Simulation summary

rock-salt TiN [Fm-3m], Zr substituting for Ti, 12.5% Zr / LAK / DOS within ~0.4 eV of EF 0.392 states/eV per atom
InGaZnO4 (IGZO) [R3m] / r²SCAN+rVV10 / calculated energy band gap 1.74 eV [experiment: InGaZnO4 (R-3m): band gap 3.5 eV (single crystal)]
HgTe (mercury telluride), (110) thin film, with a thickness of about 7 Å / r2SCAN / VBM depth below vacuum 5.15 eV
ordered Ta0.5Nb0.5C(11-20) surface [P-6m2], slab thickness = 4.5 Å / PBEsol / WF 3.98 eV
In [Im-3m], (001) surface, 5.7 Å film / revPBE / DOS within ~0.2 eV of EF 0.601 states/eV per atom
2H β-gallium selenide, nanosheet, 3-layer / PBE+D3(BJ) / CBM depth below vacuum 4.02 eV [experiment: GaSe (phase not stated): electron affinity 3.35 eV]
PdPtGeSi(001) surface [P2_1/m], slab thickness = 6.1 Å / RPBE (remark: doubtful) / DOS within ~0.2 eV of EF 0.429 states/eV per atom
PdZnAl [F-43m] / PBEsol / lattice constant a 5.864 Å / ρ 6.546 g/cm^3 / average nearest-neighbor distance 2.539 Å / minimum distance between any two atoms 2.539 Å